Computed values

molybdenum(IV) telluride, 2D sheet, biaxial strain ε∥ = +6% / DFT (PBE) / mean nearest-neighbour (NN) spacing 2.777 angstrom / separation of the outermost nuclei along the surface normal 3.990 angstrom / distance from molybdenum to the closest atom in its first coordination shell 2.728 angstrom / longest Mo–neighbour distance in the first coordination sphere 3.054 angstrom
monoclinic TiSi2O6 (No. 5), in the Si2GeO6 lattice / DFT (PBEsol) / mean nearest-neighbour (NN) spacing 1.644 angstrom / average distance from the Ti site to its 4 nearest neighbors 1.801 angstrom
CdAs2O6 (P-31m), +3% biaxial strain in the (0001) plane, other dimensions held / DFT (PBEsol) / mean nearest-neighbour (NN) spacing 1.936 angstrom / distance from arsenic to the closest atom in its first coordination shell 1.882 angstrom / longest As–neighbour distance in the first coordination sphere 1.882 angstrom
AlB3N2As2 (Pmm2), on the lattice of AlB3N2P2 / rev-vdW-DF2 / mean nearest-neighbour (NN) spacing 1.598 angstrom / mean radius of the first coordination shell around the arsenic site 1.927 angstrom